We ran HSE06 ΔSCF on r2SCAN geometries on an O atom (neighbours Ga at 1.93 Å (which has 5 O), Zn at 2.15 Å (4 O), In at 2.23 Å (6 O), In at 2.23 Å (4 O); 2.47 Å from the defect) at an O vacancy (charge +2; the missing O was bonded to 1 In, 1 Ga and 1 Zn; nearest metals Ga at 2.1 Å, Zn at 2.1 Å, In at 2.5 Å, Ga at 3.0 Å and Zn at 3.4 Å) in amorphous InGaZnO₄ (a-InGaZnO₄) (remark: not checked against measurements; a learned potential made the glass; without the cell's charged background, about 0.2 eV higher per unit of positive charge) and found that its core-level O 1s binding-energy shift (relative to its element's mean in the defect-free film) is 0.45 eV.